With optB88-vdW, we obtain for monoclinic B4 Fe2 Mn1 Ni1 [Pm] (1/1 SL) a density of states within about 0.4 eV of the Fermi energy of 0.575 states/eV per atom, a spin polarization ratio near the Fermi energy of -37.90 % and a largest on-site spin moment of 1.478 Bohr magnetons.
Calculations on BaAl2Ga2 [I4/mmm] (1 + 1 superlattice) with DFT (PBEsol) yield a density of states within about 0.4 eV of the Fermi energy of 0.299 states/eV per atom.
With LAK, we obtain for tetragonal C1 P1 Ta1 Zr1 [P4/mmm] a density of states within about 0.4 eV of the Fermi energy of 0.378 states/eV per atom.
With DFT (PBE), we obtain for HfTaN2 [P-6m2] a density of states within about 0.4 eV of the Fermi energy of 0.339 states/eV per atom.
With DFT (PBE), we obtain for L10 CuNi [P4/mmm] (1/1 SL) (remark: doubtful) a density of states within about 0.4 eV of the Fermi energy of 1.166 states/eV per atom.
With MS2, we obtain for L10 NiFe [P4/mmm] a density of states within about 0.4 eV of the Fermi energy of 0.615 states/eV per atom, a spin polarization ratio near the Fermi energy of -44.09 % and a largest on-site spin moment of 2.751 Bohr magnetons. Experimentally, Fe0.5Ni0.5 (alloy, Fm-3m) has an ordered moment of 2.6 μB (for Fe, neutron diffraction and magnetometry).
With r2SCAN meta-GGA, we obtain for YNiO3 [P63/mmc] (remark: doubtful) a density of states within about 0.4 eV of the Fermi energy of 0.417 states/eV per atom.
Calculations on hexagonal strontium digermanide [P6/mmm] with DFT-LDA yield a density of states within about 0.4 eV of the Fermi energy of 0.436 states/eV per atom.
Calculations on monoclinic Ge1 La1 Si1 [P2/c] (2/2 SL) with DFT (PBE) yield a density of states within about 0.4 eV of the Fermi energy of 0.506 states/eV per atom.
Calculations on trigonal Ag1 Au1 Ni2 Pd2 Sn2 [P3m1] (1/1 SL) with DFT (PBEsol) yield a density of states within about 0.4 eV of the Fermi energy of 0.491 states/eV per atom.
With DFT-LDA, we obtain for monoclinic Ge1 Ni1 Pd1 Si1 [Pm] a density of states within about 0.4 eV of the Fermi energy of 0.283 states/eV per atom.
Calculations on FeRuCo2Ni2 [Pm] (1 + 1 superlattice) with DFT (PBEsol) yield a density of states within about 0.4 eV of the Fermi energy of 1.382 states/eV per atom, a spin polarization ratio near the Fermi energy of -27.18 % and a largest on-site spin moment of 2.299 Bohr magnetons.
Calculations on trigonal Se1 Te1 Ti1 [P3m1] with r2SCAN meta-GGA yield a density of states within about 0.4 eV of the Fermi energy of 0.357 states/eV per atom.
Calculations on orthorhombic Ti1 W2 [Fmmm] with r2SCAN+rVV10 yield a density of states within about 0.4 eV of the Fermi energy of 0.878 states/eV per atom.
With DFT (PBEsol), we obtain for hexagonal Ag3 Au3 Li2 [P-6m2] (1/1 SL) a density of states within about 0.4 eV of the Fermi energy of 0.264 states/eV per atom.
Calculations on γ′-NbCo$_3$ with DFT (PBEsol) yield a density of states within about 0.4 eV of the Fermi energy of 1.021 states/eV per atom.